DFT results

When an In atom (bonded to 5 O; 3.97 Å from the defect) at two interstitial H from a split H2 (charge 0; as one H on metal and a hydroxyl; the metals nearest to either H are Zn at 1.6 Å, Zn at 1.7 Å, In at 2.6 Å, Zn at 2.6 Å and In at 2.6 Å) in amorphous ternary oxide containing indium and zinc in a mole ratio of 2 to 1 is calculated with r2SCAN (remark: not checked against measurements; a learned potential made the glass; with the core hole its sign may differ), the initial-state In 1s core-level binding energy shift relative to the In average in the defect-free film is 0.38 eV and the initial-state indium 1s core-electron binding energy minus that of the same atom without the defect is -0.07 eV.
We ran r2SCAN-D4//ωB97X-D3(BJ) on the pre-reaction complex of the gas-phase addition WO₂Cl₂ + HCOOH → WO(HCOO)(OH)Cl₂ (singlet) (remark: not checked against measurements) and found that its enthalpy change from the free reactants at 298 K is -64.7 kJ mol⁻¹.
We ran r2SCAN molecular dynamics on one impact of a neutral 25 eV Br atom on uncovered (-111) face of HfO₂ in the monoclinic phase (incident along the normal, aimed at a point 0.1 Å from the highest Hf atom, on a line that passes 1.69 Å from O at the top and 0.10 Å from Hf 0.9 Å below the top, slab at 0 K) (remark: one trajectory, not a mean) and found that its maximum depth d_max of Br below the topmost host atom (negative above it) is -0.64 Å, its closest approach d_min of the incident particle to any Hf atom is 1.66 Å and its closest approach d_min of the incident particle to any O atom is 1.97 Å.
We ran r2SCAN on LiF [Fm-3m] (in tension along [111], other stresses relaxed) and found that its E_strain at tensile strain ε = 1% is 0.3 meV per atom, its E_strain at tensile strain ε = 2.5% is 2.3 meV per atom, its E_strain at tensile strain ε = 5% is 9.2 meV per atom, its E_strain at tensile strain ε = 7.5% is 20.6 meV per atom, its E_strain at tensile strain ε = 10% is 36.4 meV per atom and its E_strain at tensile strain ε = 12.5% is 55.8 meV per atom.
We ran r2SCAN+rVV10 on rescaled rev-vdW-DF2 geometries on atomic O on the Si-terminated C49-TiSi2(021) surface (axes a < c < b, 1.2 O atoms/nm², most stable site) (remark: the same calculation in rev-vdW-DF2 missed its lab check on pure metals; the real surface would probably be partly covered by its own adatoms) and found that its adsorption energy of O relative to H₂O(g) − H₂(g) (negative = exothermic) is -1.33 eV.
We ran r2SCAN+rVV10 with HSE06 band edges on W on Ge's site in Ge4Se3S [P-1] (an ordered alloy, on the 2i site with 1 S + 2 Se neighbours at a mean 2.53 Å) (remark: spin-orbit coupling matters here, and is left out; less sure for a partly filled d or f shell; a charge may not be stable) and found that its (+/0) donor level above the valence band is 0.61 eV, its (+/0) donor level below the conduction band is 0.85 eV, its (0/-) acceptor level above the valence band is 0.84 eV and its (0/-) acceptor level below the conduction band is 0.62 eV.
When the reaction O-H* + AlMe2(OiPr) → O-AlMe(OiPr)* + CH4 (first ligand exchange) on monoclinic ZrO₂(-111) surface, hydroxylated to 2.3 terminal OH nm⁻² and 2.3 bridging OH nm⁻², with 2.3 H₂O nm⁻² (1.33 nm² cell) is calculated with r2SCAN+rVV10 (remark: not checked against measurements; other bonds change too), the E_ads before reaction (negative = bound) is -2.51 eV.
When the aqueous cleavage of the Si-O bond of Si(CH3)2F-OSiH3 (a cluster model of a low-k organosilicate) by water (3 further explicit waters, in pure water, associative path) is calculated with r2SCAN-D4/SMD//B3LYP-D4 (remark: this method missed its lab check; the change with temperature is unreliable), the decadic logarithm of the Eyring–Polanyi rate per bond in s⁻¹ at 80 °C in neat water is -1.4 and the decadic logarithm of the Eyring–Polanyi rate per bond in s⁻¹ at 160 °C in neat water is -0.3.
When CH₃CH adsorbed on η2-CuAl(001) terminated by Al and Cu (axes b < c < a) is calculated with optB88-vdW//rev-vdW-DF2 (remark: the same calculation in rev-vdW-DF2 missed its lab check), the formation energy with CH₄(g) and H₂(g) as reference states is 1.24 eV.
We ran HSE06-D3(BJ) on r2SCAN+rVV10 geometries on a bilayer of H-MoSTe (S-Mo-Te from the bottom) midway between AbA BcB and AbA CaC stacking (sites lettered from the bottom, anions in capitals) (remark: not checked against measurements; rough, as the gap is nearly or fully closed) and found that its dipole potential step (upper vacuum relative to lower vacuum) is 2987.7 mV.
When tetragonal P42/nmc HfO₂ with La substituting 6.25% of the cation sites and charge-compensating vacancies on 1.56% of the O sites (clamped to the polar phase's (001) plane at 0% biaxial strain, in its own lowest orientation, one quasi-random Hf30La2O63 cell) is calculated with HSE06 on r2SCAN+rVV10 geometries (remark: not checked against measurements; the tetragonal cell is distorted, and is tetragonal only on average), the calculated E_gap (counting any defect levels) is 5.8 eV.
We ran rev-vdW-DF2 on the band of the symmetric C-H stretch of CH2 bonded to C and Ir (mixed with the antisymmetric C-H stretch of CH3 bonded to C; one mode per cell) at the reacting site after the step ZnEt2 → ZnEt* + Et* on bare iridium (111) substrate (1.0 nm² cell) (remark: the product may have lower forms) and found that its average length of the stretching bonds is 1.103 Å.